| Compound | Symmetry | Theory | Volume [Å³ per atom] |
|---|---|---|---|
| Be$_{3}$SbBi | No. 25 | PET-OMat-S (machine-learned potential) | 20.0 |